{"formula": "GaN (gallium nitride)", "case": "vacancy–tin defect pair (Vac_Ga–Sn_Ga), net magnetization 2 μB (q = 0), 1 μB (q = -1)", "xc": "HISS", "remark": "such values missed their lab check", "luminescence band width at 0 K for capture of an electron by the defect with charge 0 [eV]": 0.45, "emission FWHM at 0 K for hole capture in charge state -1 [eV]": 0.44}
{"formula": "bulk GaF3", "sg": "R-3c", "case": "etch reaction GaF3(s) + HNMe2(g) → GaF2(NMe2)(g) + HF(g)", "xc": "ωB97M-V//r2SCAN+rVV10", "remark": "only r2SCAN+rVV10 has a lab check's verdict", "ΔE_rxn per atom removed (overall reaction) [eV]": 2.96}
{"formula": "the reaction cyclo[CCH(O)CH2CH2CCHCH2CH]* → cyclo[CCH(O)CH2CH2CCHCHCH]* + H* on Rh(111)", "xc": "r2SCAN+rVV10//rev-vdW-DF2", "remark": "the same calculation in rev-vdW-DF2 missed its lab check; the slab's lower magnetic state isn't used", "barrier height from the adsorbed reactant to the transition state [eV]": 0.51}
{"formula": "the Σ41 (910)[001] symmetric tilt grain boundary in bcc Ta", "xc": "PBEsol", "remark": "the same calculation in r2SCAN missed its lab check; a lower structure may exist", "grain-boundary energy, γGB [J m-2]": 1.041}
{"formula": "SiO₂/Si₀.₇₅Ge₀.₂₅(001) strained to Si", "case": "Si dangling bond (backed by two Si and one Ge, a model of the Pb1 centre) near the interface, 1.0 Å into the Si0.75Ge0.25 from interface 1, total charge +1, reaction: Si-H → bare Si + H in a nearby bond", "xc": "HISS + transition-state theory with a kT/h prefactor", "remark": "one path at one site in one model; the same calculation in HSE06 missed its lab check", "zero-point-corrected log10 of the reverse reaction rate in s⁻¹ at 125 °C": 4.7, "zero-point-corrected log10 of the reverse reaction rate in s⁻¹ at 400 °C": 8.3}
{"formula": "amorphous oxide of In and Zn in the atomic ratio 1:1", "case": "In atom (with a share of the trapped electrons; neighbours O at 2.21, 2.27, 2.36 and 2.41 Å; nearest metal Zn at 2.82 Å; 1.48 Å from the defect) at an O vacancy (charge 0; the missing O was bonded to 1 In and 3 Zn; nearest metals In at 1.5 Å, Zn at 1.7 Å, Zn at 2.4 Å, Zn at 2.4 Å and In at 3.4 Å)", "xc": "r2SCAN ΔSCF", "remark": "not checked against measurements; a learned potential made the glass", "ΔEB(In 3d) with respect to the pristine-film In average [eV]": -0.13}
{"formula": "gas-phase dissociative ionization e⁻ + GeF4(PMe3) → GeF3(PMe3)⁺ (as loosely held pieces) + F + 2 e⁻", "xc": "r2SCAN-D4//ωB97X-D3(BJ)", "remark": "not checked against measurements", "Eth (thermochemical, 0 K) [eV]": 10.58}
{"formula": "β-Si3N4(0001) with 6.0 NH2 and 6.0 NH per nm²", "case": "band of the rock of NH2 bonded to Si (the lower in wavenumber of 2 such; one mode per cell) at the reacting site after the step N-MoF5* + N2H4 → N-MoF4(NHNH2)* + HF (earlier: MoF6 binds at N-H and loses F as HF; one surface proton had also moved), 1.5 nm² cell", "xc": "r2SCAN+rVV10", "remark": "such values missed their lab check in r2SCAN+rVV10; the product may have lower forms; less sure, as it couples to atoms that were held", "harmonic normal-mode frequency [cm⁻¹]": 792, "harmonic frequency with H replaced by D [cm⁻¹]": 616}
{"formula": "holes self-trapped as a peroxide in the +2 charge state in amorphous indium gallium oxide (In:Ga atomic ratio 1:2)", "case": "within a few Å of an O site at EV, initial d(O–In) = 2.02, 2.08, 2.12 Å", "xc": "r2SCAN", "remark": "a learned potential made the glass; not checked against measurements, and a related check on crystals missed; one site in one model", "(+2/0) level's depth below the conduction band minimum [eV]": 1.71, "(+2/0) level relative to the valence band maximum [eV]": 0.17}
{"formula": "interstitial In in a-SiN:H with 20 at.% H", "case": "charge state 0, averaged over the lowest-energy site in each cell", "xc": "PBEsol on r2SCAN geometries", "remark": "not checked against measurements; the glass is a bond-switching model; the guest binds to a flaw of the glass in some cells", "solution energy relative to bulk In [eV]": 1.87, "formation energy with μ_In set to the energy of an isolated In atom [eV]": -0.86}
{"formula": "hydrogen–silicon neutral-atom pair in isolation", "case": "lowest state identified, spin-unrestricted SCF", "xc": "scalar-relativistic LDA", "remark": "unlike r2SCAN's", "excess of α over β electrons at an interatomic distance of 0.5 Å": 1}
{"formula": "orthorhombic Sc₃P₂", "sg": "Pnma, no. 62", "case": "r²SCAN geometry, b < a < c setting", "xc": "r2SCAN + Boltzmann transport with a constant mean free path", "remark": "this method missed its lab check; the mean Hall coefficient's sign depends on the scattering that is assumed; so anisotropic that a polycrystal's value can lie far from the mean", "normal Hall coefficient at 295 K (low field along a, negative for n-type conduction) [×10⁻¹⁰ m³/C]": -2.42, "ordinary Hall effect (OHE) coefficient in a weak b-axis magnetic field at 295 K (negative for electrons) [×10⁻¹⁰ m³/C]": -5.58, "low-field ordinary RH (295 K, H ∥ c) [×10⁻¹⁰ m³/C]": -3.16, "ordinary Hall effect (OHE) coefficient averaged over orientations at 295 K (weak field, negative for electrons) [×10⁻¹⁰ m³/C]": -3.72}
{"formula": "amorphous InGaZnO_x (In/Ga/Zn molar ratio 3/1/2)", "case": "O atom (bonded to 2 Ga and 2 Zn at 1.87 to 2.14 Å), quenched structure 5, no defects", "xc": "r2SCAN with semicore states", "remark": "such values missed their lab check; a learned potential made the glass", "¹⁷O quadrupolar coupling constant C_Q [MHz]": 3.40}
{"formula": "gas-phase dissociative electron attachment e⁻ + AlMe2(tBu) → AlMe2⁻ + tBu", "xc": "PBE0-D3(BJ)//ωB97X-D3(BJ)", "remark": "not checked against measurements", "Eth (thermochemical, 0 K) [eV]": 1.95}
{"formula": "bare copper(111)", "case": "reaction RuO4 → RuO3* + O* at a full inhibitor layer of butylphosphonic acid (bound by BuPO3H2 → PC4H10O3* + ½ H2; 5.4 per nm²), less one molecule per cell,, lateral cell area 1.48 nm², under 10 Pa of gas", "xc": "transition-state theory on optB88-vdW//r2SCAN+rVV10", "remark": "not checked against measurements; from a constrained structure, not a true saddle; the adsorbed precursor is ionized, so this holds only at about one per cell; the inhibitors move aside, over an unknown barrier; the reference layer relaxed to a lower form; the top may be a constrained point on the way into the layer; with estimated vibrations", "Arrhenius activation energy of the surface reaction starting from the adsorbed state at 250 °C [eV]": 0.76, "log k (base 10, k in s⁻¹) for the surface reaction from the adsorbed state at 250 °C": 4.8, "log10 of the forward rate per site in s⁻¹ at 250 °C, ignoring the reverse reaction": 0.2}
{"formula": "Si(100)-(2×1):H (one H per dimer atom)", "case": "reaction Si-H* + SiH3(NSi2H6) → Si-SiH3* + disilazane (ligand exchange on a hydrogen-ended surface), periodic cell with a 1.18 nm² cross section", "xc": "HSE06-D3(BJ)//r2SCAN+rVV10 with a ωB97M-V cluster correction", "remark": "not checked against measurements", "energy change on reactant adsorption (adsorbed minus separated) [eV]": -0.60, "ΔE_rxn (separated reactants → separated products) [eV]": 0.26, "E(adsorbed products before desorption) − E(separated reactants) [eV]": -0.12, "E_des of the gas-phase product [eV]": 0.37}